Calculated properties

Q: What does PBEsol give for a single Cl adatom on Pd(100) (remark: the same calculation in r2SCAN+rVV10 missed its lab check on barriers)?
A: The hopping diffusion barrier in the easiest direction is 0.245 eV.

Task: estimate the harmonic transition-state theory on RPBE//rev-vdW-DF2 result for the reaction Si3H8* → SiH3SiH2SiH2* + H* on Si-terminated IrSi(011) (axes b < a < c) precovered with 5.1 F per nm² (1.57 nm² cell) (remark: an adsorbed state may be short-lived; it may split as it lands; the reactant is unbound in this method, so this means little).
Answer: log10 of the forward rate constant in s⁻¹ (200 °C) 10.7, log10 of the forward rate constant in s⁻¹ (300 °C) 11.1 and log10 of the forward rate constant in s⁻¹ (400 °C) 11.3

Task: estimate the ωB97X-D3(BJ) result for the gas-phase protonolysis TS for IrCl3 + (CH3)3CNH2 → Ir((CH3)3CNH)Cl2 + HCl (triplet path).
Answer: magnitude of the imaginary frequency 412 cm-1, total Hirshfeld charge on the first reactant's atoms -0.13 e and net spin population on the first reactant's atoms 1.72

Q: What does rev-vdW-DF2 give for the band of the Hf-O stretch of OH bonded to Hf (one mode per cell) at the reacting site before the step O-H* + Si(nPr)Cl3 → O-Si(nPr)Cl2* + HCl on hydroxylated (-111) surface of monoclinic HfO2 with 2.3 terminal OH/nm² and 2.3 bridging OH/nm² (1.3 nm² cell) (remark: not checked against measurements; less sure, as it couples to atoms that were held)?
A: The infrared intensity (per cell, field normal to the surface) is 25 km/mol.